Simulation summary

Sr$_2$YMoO$_6$ (#12) | r2SCAN+U | mean Bader basin volume (Sr): 16.8 Å³ | mean Bader basin volume (Y): 11.9 Å³ | mean Bader basin volume (Mo): 9.2 Å³ | mean Bader basin volume (O): 14.2 Å³
YScPdGa (#38) | r²SCAN | mean Bader basin volume (Y): 16.3 Å³ | mean Bader basin volume (Sc): 12.9 Å³ | mean Bader basin volume (Pd): 28.5 Å³ | mean Bader basin volume (Ga): 26.8 Å³
Sr$_5$Zn$_2$Sn (#140) | r²SCAN | mean Bader basin volume (Sr): 26.0 Å³ | mean Bader basin volume (Zn): 43.5 Å³ | mean Bader basin volume (Sn): 70.2 Å³
Zr2Nb4C3P3 (C2/c) | r²SCAN | mean Bader basin volume (Zr): 11.9 Å³ | mean Bader basin volume (Nb): 12.5 Å³ | mean Bader basin volume (C): 12.8 Å³ | mean Bader basin volume (P): 19.7 Å³
TaNi$_2$Cu (#59) | r²SCAN | mean Bader basin volume (Ta): 12.9 Å³ | mean Bader basin volume (Ni): 12.3 Å³ | mean Bader basin volume (Cu): 11.7 Å³
CaBiTi(PO$_4$)$_3$ (#161) | r²SCAN | mean Bader basin volume (Ca): 12.9 Å³ | mean Bader basin volume (Bi): 17.3 Å³ | mean Bader basin volume (Ti): 7.4 Å³ | mean Bader basin volume (P): 2.9 Å³ | mean Bader basin volume (O): 15.7 Å³
MnRuSi (#62) | r²SCAN | mean Bader basin volume (Mn): 11.4 Å³ | mean Bader basin volume (Ru): 18.7 Å³ | mean Bader basin volume (Si): 12.0 Å³
C$_{10}$H$_{12}$N$_2$O$_3$S (#2) | r2SCAN+rVV10 | mean Bader basin volume (C): 9.8 Å³ | mean Bader basin volume (H): 5.7 Å³ | mean Bader basin volume (O): 15.8 Å³ | mean Bader basin volume (N): 10.6 Å³ | mean Bader basin volume (S): 25.1 Å³
PbSbF$_7$ (#2) | r2SCAN+rVV10 | mean Bader basin volume (Pb): 21.0 Å³ | mean Bader basin volume (Sb): 8.1 Å³ | mean Bader basin volume (F): 13.2 Å³
Y$_6$Ir$_5$Ga$_7$ (#193) | r²SCAN | mean Bader basin volume (Y): 14.9 Å³ | mean Bader basin volume (Ir): 24.5 Å³ | mean Bader basin volume (Ga): 16.3 Å³
SrCu6Sn6 (Immm) | r²SCAN | mean Bader basin volume (Sr): 17.6 Å³ | mean Bader basin volume (Cu): 14.8 Å³ | mean Bader basin volume (Sn): 23.2 Å³
RaHgO2 (R-3m) | r2SCAN+rVV10 | mean Bader basin volume (Ra): 30.0 Å³ | mean Bader basin volume (Hg): 34.4 Å³ | mean Bader basin volume (O): 18.2 Å³
Sr3Ni4Ge4 (I-43m) | r²SCAN | mean Bader basin volume (Sr): 18.4 Å³ | mean Bader basin volume (Ni): 15.0 Å³ | mean Bader basin volume (Ge): 23.6 Å³
Y$_2$Mg$_3$Ni$_2$ (#65) | r²SCAN | mean Bader basin volume (Y): 17.1 Å³ | mean Bader basin volume (Mg): 22.6 Å³ | mean Bader basin volume (Ni): 24.2 Å³
HfVAl (Cmcm) | r²SCAN | mean Bader basin volume (Hf): 17.7 Å³ | mean Bader basin volume (V): 14.9 Å³ | mean Bader basin volume (Al): 18.9 Å³
Hf2AuAl (Amm2) | r²SCAN | mean Bader basin volume (Hf): 16.7 Å³ | mean Bader basin volume (Au): 27.6 Å³ | mean Bader basin volume (Al): 16.0 Å³
Ca$_8$P$_2$N$_3$ (#12) | r²SCAN | mean Bader basin volume (Ca): 15.8 Å³ | mean Bader basin volume (P): 51.1 Å³ | mean Bader basin volume (N): 22.8 Å³
Sr$_2$Ca$_6$La (#187) | r²SCAN | mean Bader basin volume (Sr): 39.7 Å³ | mean Bader basin volume (Ca): 39.4 Å³ | mean Bader basin volume (La): 65.3 Å³
NaPbMoF$_6$ (#163) | r2SCAN+U | mean Bader basin volume (Na): 8.0 Å³ | mean Bader basin volume (Pb): 22.7 Å³ | mean Bader basin volume (Mo): 13.0 Å³ | mean Bader basin volume (F): 16.6 Å³
MgAgGa2 (C2/c) | r²SCAN | mean Bader basin volume (Mg): 7.4 Å³ | mean Bader basin volume (Ag): 24.6 Å³ | mean Bader basin volume (Ga): 21.6 Å³
K$_2$CdSb(SH)S$_3$ (#2) | r2SCAN+rVV10 | mean Bader basin volume (K): 21.5 Å³ | mean Bader basin volume (Cd): 19.9 Å³ | mean Bader basin volume (Sb): 26.0 Å³ | mean Bader basin volume (H): 7.5 Å³ | mean Bader basin volume (S): 33.2 Å³
KZnAuSe$_2$ (#67) | r2SCAN+rVV10 | mean Bader basin volume (K): 23.3 Å³ | mean Bader basin volume (Zn): 13.8 Å³ | mean Bader basin volume (Au): 26.9 Å³ | mean Bader basin volume (Se): 33.0 Å³
Co$_5$Si$_2$B (#140) | r²SCAN | mean Bader basin volume (Co): 10.2 Å³ | mean Bader basin volume (Si): 10.5 Å³ | mean Bader basin volume (B): 7.2 Å³
RbPtTeO6 (P312, #149) | r²SCAN | mean Bader basin volume (Rb): 27.2 Å³ | mean Bader basin volume (Pt): 12.2 Å³ | mean Bader basin volume (Te): 9.0 Å³ | mean Bader basin volume (O): 15.4 Å³